First-principles data

Formula & Symmetry & System & Theory & Result \\
\hline
Ca$_2$N$_2$Br & C2/c, No. 15 & - & hybrid DFT (HSE06) & density of states within about 0.2 eV of the Fermi level 0.128 states/eV per atom \\
Pt$_2$NbGe$_2$ & I4/mmm, No. 139 & - & hybrid DFT (HSE06) & density of states within about 0.2 eV of the Fermi level 0.688 states/eV per atom \\
PdNb$_2$S$_6$ & C2/m, No. 12 & - & r²SCAN+D3(BJ) & density of states within about 0.2 eV of the Fermi level 0.139 states/eV per atom \\
Ru$_3$Ni$_2$Al$_5$ & P2/m, No. 10 & - & LAK & density of states within about 0.2 eV of the Fermi level 0.210 states/eV per atom \\
FeTi2Si2 & Immm & - & DFT-PBEsol & density of states within about 0.2 eV of the Fermi level 0.720 states/eV per atom \\
Hf$_3$S$_2$Se$_2$Te$_2$ & P3m1, No. 156 & [1$\bar{1}$00]–[0001] shear strain: +5.4% & DFT (LDA) & density of states within about 0.2 eV of the Fermi level 0.232 states/eV per atom \\
Sc4STe5 & C2/m & - & optB88-vdW & density of states within about 0.2 eV of the Fermi level 0.291 states/eV per atom \\
TiIrGe & P-62m & - & LAK & density of states within about 0.2 eV of the Fermi level 0.611 states/eV per atom \\
CaCd$_2$O$_3$ & Cmmm, No. 65 & - & BEEF-vdW & density of states within about 0.2 eV of the Fermi level 0.107 states/eV per atom \\
AgAuS$_2$ & C2/m, No. 12 & ε$_{biax}$ = +0.75% in the (010) plane & DFT (LDA) & density of states within about 0.2 eV of the Fermi level 0.123 states/eV per atom \\
Ti$_4$IrNi$_3$ & R$\bar{3}$m, No. 166 & (0001) plane strained biaxially by +1.6%, remaining dimensions unchanged & SOGGA & density of states within about 0.2 eV of the Fermi level 1.269 states/eV per atom; energy relative to the unstrained cell 8.078 meV/atom; mean in-plane stress, positive in tension 6.418 GPa \\
HfNbCGe & P$\bar{3}$m1, No. 164 & (11$\bar{2}$0) plane strained biaxially by +2.4%, remaining dimensions unchanged & DFT-PBEsol & density of states within about 0.2 eV of the Fermi level 0.373 states/eV per atom; energy relative to the unstrained cell 20.70 meV/atom; mean in-plane stress, positive in tension 9.215 GPa \\